First-principles data

[GGA-PBEsol] LaRhNiSi2 in P4/nmm, #129, (100) surface, 8.2 Å thin film: work function = 4.01 eV
[HISS] TiBi4 in C2/c, #15: density of states within about 0.4 eV of the Fermi level = 0.465 states/eV per atom
[PET-MAD-S 1.6+D3(BJ) (machine-learned potential)] Bi2Sb2S3Te3 in P2/m, #10: volume = 29.7 Å³ per atom
[MACE-MPA-0 (machine-learned potential)] Y7CoI12 in R-3, #148, neutral V_Y (6-fold site), 40-atom supercell, referenced to the pure elements: defect formation energy = 1.14 eV
[r2SCAN+D3(BJ)] Al2Sn4O11 in P-1, #2 (remark: doubtful): hole mass (harmonic mean over directions) = 3.702 m_e
[MACE-MPA-0 (machine-learned potential)] Lu4Te3S3O in C2: volume = 24.2 Å³ per atom
[SG4] YSc2Hf3Ir6 in Immm, #71: energy of formation = -0.88 eV per atom
[BEEF-vdW] RbLuO2 in P63/mmc, #194, (11-20) surface, 5.1 Å thin film (remark: doubtful: it includes the strain energy of another functional's geometry): surface energy = 1.01 J/m²